DFT results

According to ωB97M-V//ωB97X-D3(BJ), gaseous Fe(PF3) (name: (trifluorophosphine)iron) (remark: not checked against measurements) has an anion vertical detachment energy of 1.31 eV.
According to PBE0-D3(BJ)//ωB97X-D3(BJ), gaseous Si(nPr)F3 (name: trifluoro(propyl)silane) (remark: not checked against measurements; the ion is at best metastable) has an anion vertical detachment energy of 1.68 eV.
According to B2GP-PLYP-D3(BJ)//ωB97X-D3(BJ), gaseous SiF2Cl2 (name: dichlorodifluorosilane) (remark: not checked against measurements) has an anion vertical detachment energy of 2.78 eV.
At the ωB97M-V//ωB97X-D3(BJ) level, gaseous GeF(dmamp) (name: (1-dimethylamino-2-methyl-2-propoxo)fluorogermanium) (remark: not checked against measurements; the ion is at best metastable) shows an anion vertical detachment energy (the anion is rearranged) of 0.82 eV.